DFT results

1. 4H-silicon carbide, point defect Y_Si, 4H, Si(k) site, neutral charge state, 1 unpaired electron, defect concentration 1 × 10²⁰ cm⁻³: HSE06 (partly with r2SCAN force constants) + T-matrix and Boltzmann transport (remark: the same calculation in r2SCAN missed its lab check; leaves out scattering by the defect's spin or reorientation; rough, as its electronic state depends on the k-points) mean phonon-defect scattering rate from the mass change alone (2 THz) 0.40 ns⁻¹, mean phonon-defect scattering rate from the mass change alone (3 THz) 2.6 ns⁻¹, mean phonon-defect scattering rate from the mass change alone (4 THz) 13 ns⁻¹, mean phonon-defect scattering rate from the mass change alone (6 THz) 260 ns⁻¹, mean phonon-defect scattering rate from the mass change alone (8 THz) 98 ns⁻¹, mean phonon-defect scattering rate from the mass change alone (12 THz) 59 ns⁻¹
2. clean Al(100) + 3.1 O/nm², recoil ejection of O from the surface, T = 0 K, cell area A = 1.27 nm², outward recoil ⊥ surface, outermost O bound to 3 substrate Al atoms: r2SCAN molecular dynamics (remark: this method missed its lab check on differences between elements' cohesive energies) threshold recoil energy 9.86 eV, ratio of the threshold recoil energy to the frozen-atom removal energy 1.24